First-principles data

| compound | space group | case | method | remark | result |
|---|---|---|---|---|---|
| monoclinic ReSnTe4 | P2/m | - | DFT (r2SCAN) | - | DOS within ~0.2 eV of EF 0.439 states/eV per atom |
| tetragonal In2Ba | P4/nmm | -4.5% uniaxial strain along [110], other dimensions held | DFT (r2SCAN) | - | lowest ω_opt(Γ) (< 0 if imaginary) 50.16 cm-1 |
| orthorhombic AuAgS | Cmcm | - | MS2 | doubtful: it includes the strain energy of another functional's geometry | enthalpy of formation 0.2 eV/atom |
| trigonal Mo4Ta2CN5 | P3m1 | -1% biaxial strain in the (0001) plane | DFT-PBE | - | lattice parameter a 2.868 angstrom; cell length c 17.36 angstrom; D_calc 11.12 g/cm³; average distance from each atom to its closest neighbor 2.185 angstrom; distance from tantalum to the closest atom in its first coordination shell 2.206 angstrom; maximum distance from Ta to its first-shell neighbors 2.234 angstrom |